Calculated properties

Task: estimate the PBE result for Al9 Co3 Tm2 (Cmcm, #63).
Answer: unit cell dimension a 12.68 Å, b-axis lattice constant 7.432 Å and c lattice constant 9.253 Å